First-principles data

The reaction Si-O + NH3 → Si-NH2 + H-O of one molecule with one Si-O bond in a-La2Si2O7 (at one 1.63 Å bond picked for a low transition state, with the attacked Si bonded to 4 O, and the leaving O to 1 Si and 2 La at angles of 100° and 130° to the bond) was studied in r2SCAN+rVV10 (remark: a learned potential made the glass; other bonds change too; includes a lasting rearrangement of the glass), where its ZPE correction to the energy of the reactant complex (relative to the isolated molecule and pristine glass) equals 0.10 eV and its zero-point energy correction to the reaction energy (relative to the free gas and the empty glass) equals 0.10 eV.

The reaction Si-CH3 + H2S → Si-SH + CH4 of one molecule with one Si-CH3 bond in hydrogenated amorphous silicon carbide (a-SiC:H, 42 at.% H, Si40C44H60 cell) (at one 1.86 Å bond picked as typical, with the attacked Si bonded to 4 C, and the leaving C to 3 H and 1 Si at angles of 107°, 113° and 114° to the bond) was studied in r2SCAN+rVV10 (remark: the glass is a bond-switching model), where its ZPE correction to the energy of the reactant complex (relative to the isolated molecule and pristine glass) equals 0.07 eV and its zero-point energy correction to the energy of reaction (from the gas-phase molecule and the empty glass, with the by-product released as free gas) equals 0.07 eV.

Within r2SCAN+rVV10, the reaction Ge-O + CH3OH → Ge-OCH3 + H-O of one molecule with one Ge-O bond in a-GeO2 (at one 1.76 Å bond picked as typical, with the attacked Ge bonded to 4 O, and the leaving O to 2 Ge at an angle of 116° to the bond) (remark: a learned potential made the glass) is found to have a ZPE correction to the energy of the reactant complex (relative to the isolated molecule and pristine glass) of 0.11 eV and a zero-point energy correction to the reaction energy (relative to the free gas and the empty glass) of 0.07 eV.

Within r2SCAN+rVV10, the reaction Si-O + CH3OH → Si-OCH3 + H-O of one molecule with one Si-O bond in OSG (SiCOH) with a Si-CH2-Si to Si-O-Si ratio of 1:3 (Si32C16O48H32 cell) (at one 1.62 Å bond picked as typical, with the attacked Si bonded to 3 O and 1 C, and the leaving O to 2 Si at an angle of 143° to the bond) (remark: the glass is a bond-switching model) is found to have a ZPE correction to the energy of the reactant complex (relative to the isolated molecule and pristine glass) of 0.03 eV.

The reaction Si-O + H2 → Si-H + H-O of one molecule with one Si-O bond in amorphous SiO2 of ordinary density, built by bond switching (at one 1.64 Å bond picked for a low transition state, with the attacked Si bonded to 4 O, and the leaving O to 2 Si at an angle of 129° to the bond) was studied in r2SCAN+rVV10 (remark: the glass is a bond-switching model), where its ZPE correction to the energy of the reactant complex (relative to the isolated molecule and pristine glass) equals 0.07 eV, its ZPE correction to the barrier measured from the separated reactants (free gas and empty glass) equals 0.12 eV and its zero-point energy correction to the reaction energy (relative to the free gas and the empty glass) equals 0.23 eV.

The reaction Si-O + NH3 → Si-NH2 + H-O of one molecule with one Si-O bond in a-TiSi2O6 (at one 1.61 Å bond picked as typical, with the attacked Si bonded to 4 O, and the leaving O to 2 Si at an angle of 134° to the bond) was studied in r2SCAN+rVV10 (remark: a learned potential made the glass; other bonds change too; counted from a lower form of the glass), where its ZPE correction to the energy of the reactant complex (relative to the isolated molecule and pristine glass) equals 0.15 eV.

The reaction B-O + CH3OH → B-OCH3 + H-O of one molecule with one B-O bond in BPSG with an atomic ratio B:P:Si = 3:2:14 (modeled as Si28B6P4O75) (at one 1.35 Å bond picked as typical, with the attacked B bonded to 3 O, and the leaving O to 1 B and 1 Si at an angle of 149° to the bond) was studied in r2SCAN+rVV10 (remark: the glass is a bond-switching model; the energy may include a settling of the glass), where its ZPE correction to the energy of the reactant complex (relative to the isolated molecule and pristine glass) equals 0.14 eV.

Within r2SCAN+rVV10, the reaction B-N + HCl → B-Cl + H-N of one molecule with one B-N bond in a-BN with sp² hybridization (at one 1.44 Å bond picked for a low transition state, with the attacked B bonded to 3 N, and the leaving N to 3 B at angles of 106° and 112° to the bond) (remark: the glass is a bond-switching model) is found to have a ZPE correction to the energy of the reactant complex (relative to the isolated molecule and pristine glass) of 0.04 eV and a zero-point energy correction to the reaction energy (relative to the free gas and the empty glass) of 0.15 eV.

The reaction Ta-O + H2S → Ta-SH + H-O of one molecule with one Ta-O bond in amorphous Ta2O5 (at one 1.84 Å bond picked for a low transition state, with the attacked Ta bonded to 6 O, and the leaving O to 2 Ta at an angle of 141° to the bond) was studied in r2SCAN+rVV10 (remark: a learned potential made the glass; other bonds change too), where its ZPE correction to the energy of the reactant complex (relative to the isolated molecule and pristine glass) equals 0.12 eV.

Within r2SCAN+rVV10, the reaction Zn-O + CH3OH → Zn-OCH3 + H-O of one molecule with one Zn-O bond in a-InGaZnO4 (at one 1.97 Å bond picked for a low transition state, with the attacked Zn bonded to 4 O, and the leaving O to 2 Zn and 2 In at angles of 84°, 113° and 166° to the bond) (remark: a learned potential made the glass; other bonds change too) is found to have a ZPE correction to the energy of the reactant complex (relative to the isolated molecule and pristine glass) of 0.08 eV and a zero-point energy correction to the reaction energy (relative to the free gas and the empty glass) of 0.10 eV.

The reaction Sn-O + CH3OH → Sn-OCH3 + H-O of one molecule with one Sn-O bond in a-SnO2 (at one 1.93 Å bond picked for a low transition state, with the attacked Sn bonded to 5 O, and the leaving O to 2 Sn at an angle of 141° to the bond) was studied in r2SCAN+rVV10 (remark: a learned potential made the glass; other bonds change too), where its ZPE correction to the energy of the reactant complex (relative to the isolated molecule and pristine glass) equals 0.19 eV.

The reaction Si-O + CH3OH → Si-OCH3 + H-O of one molecule with one Si-O bond in non-crystalline SiO2 with 1 mol of OH per 6 mol of Si (simulation cell Si36O75H6) (at one 1.64 Å bond picked as typical, with the attacked Si bonded to 4 O, and the leaving O to 2 Si at an angle of 132° to the bond) was studied in r2SCAN+rVV10 (remark: the glass is a bond-switching model; includes a lasting rearrangement of the glass), where its ZPE correction to the energy of the reactant complex (relative to the isolated molecule and pristine glass) equals 0.04 eV and its zero-point energy correction to the reaction energy (relative to the free gas and the empty glass) equals 0.10 eV.

Within r2SCAN+rVV10, the reaction Si-N + H2S → Si-SH + H-N of one molecule with one Si-N bond in a-SiOCN containing 11 at.% H (Si40O40N18C10H14 cell) (at one 1.74 Å bond picked as typical, with the attacked Si bonded to 2 O and 2 N, and the leaving N to 3 Si at angles of 107° and 124° to the bond) (remark: the glass is a bond-switching model) is found to have a ZPE correction to the energy of the reactant complex (relative to the isolated molecule and pristine glass) of 0.05 eV and a zero-point energy correction to the reaction energy (relative to the free gas and the empty glass) of 0.20 eV.

Within r2SCAN+rVV10, the reaction Y-O + NH3 → Y-NH2 + H-O of one molecule with one Y-O bond in amorphous Y2O3 (at one 2.33 Å bond picked for a low product, with the attacked Y bonded to 7 O, and the leaving O to 4 Y at angles of 103°, 132° and 139° to the bond) (remark: a learned potential made the glass; other bonds change too; includes a lasting rearrangement of the glass) is found to have a ZPE correction to the energy of the reactant complex (relative to the isolated molecule and pristine glass) of 0.11 eV, a ZPE correction to the barrier measured from the separated reactants (free gas and empty glass) of -0.03 eV and a zero-point energy correction to the reaction energy (relative to the free gas and the empty glass) of 0.08 eV.

The reaction Ge-Se + H2O → Ge-OH + H-Se of one molecule with one Ge-Se bond in a-GeSe2 (at one 2.39 Å bond picked as typical, with the attacked Ge bonded to 4 Se, and the leaving Se to 2 Ge at an angle of 78° to the bond) was studied in r2SCAN+rVV10 (remark: a learned potential made the glass), where its ZPE correction to the energy of the reactant complex (relative to the isolated molecule and pristine glass) equals 0.04 eV and its zero-point energy correction to the reaction energy (relative to the free gas and the empty glass) equals 0.00 eV.

The reaction S-S + H2 → S-H + H-S of one molecule with one S-S bond in a-GeS2 (at one 2.06 Å bond picked for a low transition state, for a low product and as typical, with the attacked S bonded to 1 S and 1 Ge, and the leaving S to 1 S and 1 Ge at an angle of 101° to the bond) was studied in r2SCAN+rVV10 (remark: a learned potential made the glass), where its ZPE correction to the energy of the reactant complex (relative to the isolated molecule and pristine glass) equals 0.06 eV and its zero-point energy correction to the reaction energy (relative to the free gas and the empty glass) equals 0.16 eV.